Calculated properties

r²SCAN+SOC gives BaYZn<sub>2</sub>Ge<sub>2</sub> (P6<sub>3</sub>/mmc) a density of states within about 0.4 eV of the Fermi level of 0.478 states/eV per atom.
MS0 predicts that Ba2RuAlO6 (R-3m) (remark: not the ground state) has a largest spin moment on one atom of 1.945 μB.
DFT-r2SCAN predicts that double half-Heusler Ti<sub>2</sub>Ni<sub>2</sub>InSb has a formation energy of -0.55 eV/atom.
HSE12s predicts that a 2D slab of titanium trichloride (TiCl<sub>3</sub>) (C2/c) (2 layers thick) (remark: doubtful: the cells may differ in a second way, such as a distortion that only some of them made, so their differences needn't come from the stated change) has a computed band gap of 3.25 eV.
DFT-HSE06 predicts that selenium at the sulfur position (site 2 of 2) in Y<sub>6</sub>SbP<sub>2</sub>S<sub>3</sub> (P-1) (1-in-9 replacement) has a substitution energy of 0.28 eV.
HSE06+D3(BJ) predicts that PtPdTe<sub>3</sub>S (P3m1) (remark: doubtful: the average over energy may be far from the value at the Fermi level itself, and can even change the other way) has a density of states within about 0.2 eV of the Fermi level of 0.370 states/eV per atom.
GAM predicts that a neutral lanthanum interstitial in SrLaIr (P3m1) (27-atom supercell) has a density of states within about 0.4 eV of the Fermi level of 0.749 states/eV per atom.
BEEF-vdW gives platinum at the nickel position in PdNi<sub>2</sub>Se<sub>2</sub> (C2/m) (1-in-16 replacement) a density of states within about 0.4 eV of the Fermi level of 0.759 states/eV per atom.